We ran RPBE//rev-vdW-DF2 on F–H bond scission in adsorbed HF on Mo(110) with a F precoverage of 10.7 × 10^14 cm⁻² (surface cell area 1.12 nm²) (remark: the layer rearranges into a higher form than its reference, and a lower one may exist; the layer has a lower arrangement that the search missed) and found that its reverse reaction barrier with respect to separately adsorbed products is 1.65 eV. When the Σ21 (4-21)[11-2] symmetric tilt grain boundary in bcc Nb is calculated with r2SCAN (remark: not checked against measurements), the W_sep (to plain, relaxed crystal faces) is 3.73 J/m^2 and the W_sep (perfect crystal, cleaved on the boundary planes) is 4.93 J/m^2. When the Mo–Cs pair (neutral atoms, isolated) (lowest state found, impact parameter b = 0, vs. Ecm) is calculated with scalar-relativistic ωB97M-V (remark: not checked against measurements), the apsis of the collision at 1 eV is 2.387 Å, the apsis of the collision at 3 eV is 2.136 Å, the apsis of the collision at 10 eV is 1.830 Å, the apsis of the collision at 30 eV is 1.560 Å, the apsis of the collision at 100 eV is 1.257 Å and the apsis of the collision at 300 eV is 0.980 Å. We ran LAK on Pt5InAs [P4/mmm] (r2SCAN structure) and found that its areal ballistic conductance for transport normal to the (001) plane is 0.211 ×10¹⁵ S/m², its areal ballistic conductance for transport normal to the (100) plane is 0.168 ×10¹⁵ S/m², its areal ballistic conductance for transport normal to the (110) plane is 0.172 ×10¹⁵ S/m², its areal ballistic conductance for transport normal to the (101) plane is 0.182 ×10¹⁵ S/m² and its areal ballistic conductance for transport normal to the (111) plane is 0.177 ×10¹⁵ S/m². We ran B2GP-PLYP-D3(BJ)//ωB97X-D3(BJ) on the gas-phase ion-pair formation e⁻ + HfH(NMe2)3 → Hf(NMe2)3⁺ + H⁻ + e⁻ (remark: not checked against measurements) and found that its thermochemical reaction threshold ΔE(0 K) is 8.17 eV. We ran LAK + Boltzmann transport with a constant mean free path on ZrOsGe [P-62m] (r2SCAN-optimized geometry) (remark: the same calculation in r2SCAN missed its lab check; so anisotropic that a polycrystal's value can lie far from the mean) and found that its 295 K Hall concentration (unsigned, from the mean Hall coefficient) is 1.29 ×10²² cm⁻³ and its μ_Hall/ℓ (T = 295 K, MFP ℓ in nm) is 3.05 cm² V⁻¹ s⁻¹. When O at the Rh(111)/TiN(111) coincidence interface with N-terminated TiN (area per solute 1.00 nm², supercell with 16:13 surface cells, rotation angle 13.9°, in-plane strains in TiN of -0.4% and -0.4%) is calculated with r2SCAN (remark: this method missed its lab check; an idealized interface, with no sites tried inside the TiN; the host has moments that may be an artifact), the solute-induced change in the work of separation per solute atom in the Rice-Wang model, solute on the Rh side after fracture (negative = embrittling) is -2.02 eV and the ΔW_sep (solute on the Rh fracture surface) is -0.32 J/m^2. When pinacolborane adsorbed on SiOCH model surface of methylated a-SiO2 (2.8 Si-CH3/nm², 1.4 OH/nm²) (surface cell area 1.45 nm², p = 10 Pa) is calculated with transition-state theory on HSE06-D3(BJ)//r²SCAN+rVV10 (remark: not checked against measurements; one patch of a glass that a learned potential made; the slab may have a lower form), the log10 θeq of the intact molecule at 250 °C, neglecting reactions is -6.2. We ran PBEsol ΔSCF on r²SCAN+rVV10 geometries on a C atom (bonded to 3 H and C; one of 3 alike) of intact adsorbed InEt3 on OH-terminated amorphous InGaZnO4 (6.9 OH nm⁻²) (adsorbed at an areal density of 0.86/nm²) (remark: its lab check passed, but had no case like this; one small patch, and a learned potential made the glass; the surface is metastable, as it has a lower form) and found that its C 1s XPS peak position on a binding-energy scale zeroed at the adsorbate-free surface's vacuum level and calibrated with one measured line is 289.16 eV. We ran transition-state theory on HSE06-D3(BJ)//r²SCAN+rVV10 on the reaction O-H* + HfCl4 → O-HfCl3* + HCl (first ligand exchange) on GaAs(110), with one OH on each top Ga and one H on each top As (1.35 nm² cell) (remark: r2SCAN+rVV10 missed its lab check on barriers; the products lie above the transition state) and found that its log10 k (s⁻¹) for barrier crossing from the adsorbed state, 100 °C is 6.4, its log10 k (s⁻¹) for barrier crossing from the adsorbed state, 200 °C is 7.8, its log10 k (s⁻¹) for barrier crossing from the adsorbed state, 300 °C is 8.7 and its log10 k (s⁻¹) for barrier crossing from the adsorbed state, 400 °C is 9.3. When bis(cyclopentadienyl)ruthenium adsorbed on H-capped silicon (100)-(2×1) surface, one H on each atom of the dimers (surface cell area 1.18 nm², p = 10 Pa) is calculated with transition-state theory on HSE06-D3(BJ)//r²SCAN+rVV10 (remark: not checked against measurements), the log10 θeq of the intact molecule at 250 °C, neglecting reactions is -6.6. When the reaction Rh(cod)Cp(g) + 69/2 H2O2(g) → Rh(s) + 13 CO2(g) + 43 H2O(g) (cod: 1,5-cyclooctadiene) is calculated with optB88-vdW//rev-vdW-DF2 (remark: this method missed its lab check, putting depositions too far uphill), the reaction energy (electronic) is -106.73 eV, the Gibbs free energy of reaction at 200 °C and 1 bar partial pressure of each gas is -120.90 eV, the Gibbs free energy of reaction at 300 °C and 1 bar partial pressure of each gas is -123.70 eV and the Gibbs free energy of reaction at 400 °C and 1 bar partial pressure of each gas is -126.42 eV. We ran ωB97M-V//ωB97X-D3(BJ) on the gas-phase dissociation CF3COMe⁺ → CF3C(O)CH2 + H⁺ (parent molecule: 1,1,1-trifluoroacetone) (remark: not checked against measurements) and found that its ΔE of dissociation at 0 K is 7.07 eV. When an O atom (bonded to 1 In and 3 Zn at 1.89 to 2.38 Å) in amorphous In-Ga-Zn oxide (In:Ga:Zn = 1:1:4) (defect-free, quenched sample 1) is calculated with r²SCAN with semicore states (remark: such values missed their lab check; a learned potential made the glass), the ¹⁷O quadrupolar coupling constant C_Q is 2.47 MHz. We ran ωB97M-V//PBE0-D3(BJ) on gaseous MoHCl3(thf)2 (thf: tetrahydrofuran) and found that its spin multiplicity of the ground state is 3. We ran PBEsol + Boltzmann transport with a constant mean free path on Mg5In2 [Ibam] (r2SCAN structure, axes c < a < b) (remark: not checked against measurements) and found that its transverse orbital magnetoresistance ratio averaged over three axes for field times mean free path of 100 T nm is 5.4 %, its transverse orbital magnetoresistance ratio averaged over three axes for field times mean free path of 1000 T nm is 87 %, its orbital Δρ∥/ρ0 averaged over three axes at Bℓ = 100 T·nm is 2.9 % and its orbital Δρ∥/ρ0 averaged over three axes at Bℓ = 1000 T·nm is 31 %. We ran scalar-relativistic r²SCAN on the F–Cd pair (neutral atoms, isolated) (energetically most favorable electronic state identified) and found that its highest occupied one-electron energy level at an internuclear separation of 0.2 Å is -4.84 eV, its highest occupied one-electron energy level at an internuclear separation of 0.25 Å is -4.99 eV, its highest occupied one-electron energy level at an internuclear separation of 0.3 Å is -4.89 eV, its highest occupied one-electron energy level at an internuclear separation of 0.35 Å is -4.25 eV, its highest occupied one-electron energy level at an internuclear separation of 0.4 Å is -3.65 eV and its highest occupied one-electron energy level at an internuclear separation of 0.45 Å is -3.40 eV. When the reaction HCOOH → O2CH* + H* (by O-H scission) on amorphous Al2O3 surface with an OH density of 7.2 nm⁻² (1.11 nm² supercell) is calculated with r²SCAN+rVV10 (remark: one patch of a glass that a learned potential made; the slab has a lower form), the dTS(H–O) of the bond formed in the reaction is 1.22 Å, the dTS(O–Al) of the bond formed in the reaction is 1.91 Å, the dTS(O–H) of the bond cleaved in the reaction is 1.23 Å and the lower bound on the imaginary frequency of the transition state is 554 1/cm. We ran LAK + Boltzmann transport with a constant mean free path on Ni3S2 [R32] (r2SCAN structure) (remark: the same calculation in r2SCAN missed its lab check) and found that its 295 K Hall concentration (unsigned, from the mean Hall coefficient) is 5.96 ×10²² cm⁻³ and its μ_Hall/ℓ (T = 295 K, MFP ℓ in nm) is 0.604 cm² V⁻¹ s⁻¹. We ran r2SCAN on the (N(O) + H(i)) complex in monoclinic gallium oxide (charge state 0, at the O site coordinated by 3 Ga at 1.84–1.94 Å) (remark: such values missed their lab check, which had only other elements) and found that its mean initial-state Ga 2p binding energy shift of 2 atoms at 2.0 Å from the defect centre, relative to the pristine crystal is -0.09 eV, its Ga 2p initial-state CLS (binding-energy scale, perfect-crystal reference) of one atom at a distance of 2.1 Å from the defect centre is -0.04 eV, its mean initial-state Ga 2p binding energy shift of 2 atoms at 2.9 Å from the defect centre, relative to the pristine crystal is 0.10 eV and its Ga 2p initial-state CLS (binding-energy scale, perfect-crystal reference) of one atom at a distance of 3.0 Å from the defect centre is 0.13 eV. When the Na–Ta pair (neutral atoms, isolated) (state: lowest found, energy reference: free atoms) is calculated with scalar-relativistic LDA (remark: not checked against measurements; lacks spin-orbit coupling, which matters here), the V(r = 2.6 Å) is -1.043 eV. When Si-doped polar orthorhombic (Pca2_1) ZrO2 with Si on 6.25% of the cation sites and uncompensated vacancies on 1.56% of the O sites (zero external stress, random alloy modelled by one Zr30Si2O63 SQS) is calculated with r2SCAN (remark: not checked against measurements), the K_VRH is 186 GPa and the shear modulus (Voigt–Reuss–Hill average) is 83 GPa. When interstitial Ta in As2Se3 [C2/m] is calculated with r²SCAN+rVV10 (remark: the guest may have taken a host atom's site), the Q_Bader(Ta), q = +3 is 1.85 e. We ran ωB97M-V//ωB97X-D3(BJ) on the removal of one iodine atom from an isolated SiFBrI2 molecule to leave SiFBrI (remark: not checked against measurements) and found that its BDE(0 K) is 3.02 eV. We ran rev-vdW-DF2 on the surface step CH2CC(O)CHCCC* + O* → CHCC(O)CHCCC* + OH* on the (211) face of iridium (remark: a much lower path may exist) and found that its transition-state C–H bond length for the bond being broken is 1.37 Å, its H-O bond length in the transition state (forming bond) is 1.25 Å, its magnitude of the imaginary frequency at the transition state in the rigid-slab approximation is 1293 1/cm, its net Bader charge of the adsorbate at the transition state is -1.74 e and its ZPE difference between transition state and initial state is -0.17 eV. We ran HSE06 on Ti on P's site in free-standing monolayer phosphorene (remark: such sites, shapes and spins missed their lab check) and found that its total spin moment, charge state -1 is 0.0 Bohr magnetons, its nearest-neighbour Ti–P distance in charge state -1 is 2.36 Å and its net atomic charge of Ti from Bader analysis, charge state -1 is 1.43 e. We ran TASK on r²SCAN geometries on the F-43m phase of SiGe with Sb-for-Ge substitution at 6.25% of the Ge positions (doping level 1.5×10²¹ cm⁻³) (ordered alloy, periodic dopants in charge state q = 0, undoped lattice parameters from r2SCAN, w/o SOC) (remark: the same calculation in HSE06 missed its lab check) and found that its calculated band-gap change ΔEg for jellium electron doping of the pure host to the same carrier concentration is -0.048 eV. We ran LAK on r²SCAN geometries on an In atom (neighbours O at 2.14, 2.17, 2.19, 2.21, 2.22 and 2.35 Å; nearest metal Zn at 2.91 Å; 4.28 Å from the defect) at interstitial H (charge 0; as H on metal; nearest metals Zn at 1.7 Å, In at 2.1 Å, In at 2.4 Å, In at 3.0 Å and In at 3.3 Å) in amorphous In-Zn oxide (In:Zn = 1:1) (remark: a learned potential made the glass; the structure isn't a minimum in HSE06; this form is never the stable one in HSE06) and found that its local s spin magnetization inside the PAW sphere is -0.002 electrons, its l = 1 projected spin population in the atom's PAW augmentation sphere is 0.000 electrons and its d contribution to the atomic spin moment inside the PAW sphere is 0.001 electrons. We ran PBEsol on O atoms dispersed at random in the lattice interstices of rhodium silicide [Pnma] (3.0 for every 100 atomic sites of the perfect crystal) (remark: many defects may have changed form on relaxing) and found that its mass per unit volume is 7.91 g/cm³ and its volume change relative to the perfect crystal with the same number of lattice sites (uncertainty at least 0.5 percentage points) is 2.5 %. When the HF + Si(OH)(SiH3)3 reaction yielding SiF(SiH3)3 + H2O in water (pure water as a continuum only, non-dissociated solutes at 1 mol/L) is calculated with PBE0-D3(BJ)/SMD//B3LYP-D4 (remark: checked against only a few measurements; the continuum hydrates HF too weakly), the Gibbs free energy of reaction at 25 °C is -28.7 kJ mol⁻¹. We ran LAK on r²SCAN geometries on β-Ga2O3 (C2/m) with Ta on 4.17% of the Ga sites (1.6×10²¹ cm⁻³) (periodic array of neutral dopants, site beside 6 O, at the undoped r2SCAN lattice, no spin-orbit coupling) (remark: the same calculation in HSE06 missed its lab check) and found that its optical band gap widening of the undoped host with the same number of electrons in the rigid-band model is 1.350 eV, its optical effective mass for the same electron doping modeled by a rigid Fermi-level shift in the undoped host is 0.483 mₑ and its bare plasma frequency ωp of the pristine host under rigid-band n-type doping to the same carrier density is 2.13 eV. We ran binary-encounter-Bethe (BEB) theory on Hartree-Fock orbitals with an ωB97M-V threshold on gaseous TaH2F (name: fluorodihydridotantalum) (remark: not checked against measurements; Hartree-Fock's electronic state may differ from DFT's) and found that its maximum total ionisation cross section by electron impact is 6.95 Å² and its E(σ_max) for electron-impact ionization is 71 eV.